When Cu3NiS4 (I-42m) is calculated with DFT-PBEsol, the net magnetic moment is 0.00 μB per atom.
We ran DFT-r2SCAN on Hg7 Rb2 (P$\bar{3}$m1) and found that its net magnetic moment is 0.00 μB per atom.